Computed values

Na8Cu5O10 (space group Cm) was studied in DFT-r2SCAN, where its vibrational free energy (50 K) equals 55 meV/atom, its vibrational free energy (100 K) equals 53 meV/atom, its vibrational free energy (200 K) equals 41 meV/atom, its vibrational free energy (298 K) equals 21 meV/atom, its vibrational free energy (600 K) equals -78 meV/atom and its vibrational free energy (1000 K) equals -266 meV/atom.
zinc tin oxide (Zn2Sn3O8) (space group C2/m) was studied in DFT-r2SCAN, where its vibrational free energy (50 K) equals 67 meV/atom, its vibrational free energy (100 K) equals 65 meV/atom, its vibrational free energy (200 K) equals 56 meV/atom, its vibrational free energy (298 K) equals 40 meV/atom, its vibrational free energy (600 K) equals -45 meV/atom and its vibrational free energy (1000 K) equals -214 meV/atom.